Simulation summary

formula & space group & system & theory & ΔE$_f$ [eV atom⁻¹] & experiment \\
\hline
Ca$_5$YWO$_5$NF$_6$ & P1 & - & r2SCAN+rVV10 & -3.5 & - \\
AgScTe$_2$ & P3m1 & - & r2SCAN+rVV10 & -0.9 & - \\
Lu$_{12}$AlZr$_{10}$O$_{38}$(PO$_4$) & Cm & - & r²SCAN & -3.6 & - \\
InSe & Pnnm & - & HSE06 & -0.6 & InSe (phase not stated): formation enthalpy -28.2 kcal/mol, or -0.611 eV/atom (298 K, combustion calorimetry) \\
TcSb2 & Pnnm & - & PBEsol & 0.0 & - \\
K$_2$PbS$_2$ & P31m & - & HSEsol & -0.9 & - \\
Ba8CoFe3S16 & Pm & - & r2SCAN+rVV10 & -1.6 & - \\
Ga$_2$SbAsSe$_2$ & Pbam & - & r²SCAN & -0.5 & - \\
Ca3Ag2 & R-3 & - & BEEF-vdW & -0.3 & - \\
PtW$_8$O$_{23}$ & P1 & - & HSE06 & -1.9 & - \\
alpha-ZnP$_2$ & - & - & r2SCAN+rVV10 & -0.3 & formation enthalpy -101.7 kJ/mol (tetragonal, 298 K) \\
HfV2O4(OH)2 & Pnma & - & r2SCAN+U & -2.5 & - \\
K$_3$(N$_3$)S & Pnma & - & r2SCAN+rVV10 & -0.6 & - \\
Sc$_3$BiAs & Pnma & - & r²SCAN & -1.0 & - \\
WSi$_2$N$_4$ & P-6m2 & - & r2SCANh & -1.1 & - \\
MoCoB$_4$ & Pmma & - & r²SCAN & -0.2 & - \\
VRh$_2$Al$_4$ & I4/mmm & - & r²SCAN & -0.7 & - \\
RaTe & Pm-3m & - & r2SCAN+rVV10 & -1.9 & - \\
AgAl5Se5S3 & P-43m & - & HSE06 & -1.0 & - \\
Ag4Hg2Ge2Se3S5 & P1 & no spin & r²SCAN & -0.3 & - \\
orthorhombic Ag$_2$CdGeSe$_4$ & - & - & r2SCAN+rVV10 & -0.3 & - \\
HfTaN & P4/nmm & - & r²SCAN & -1.2 & - \\
SrTa$_2$Ru$_3$ & P4/mmm & - & r²SCAN & -0.2 & - \\
Tl$_3$Si$_{26}$ & R3m & - & r2SCAN+rVV10 & 0.0 & - \\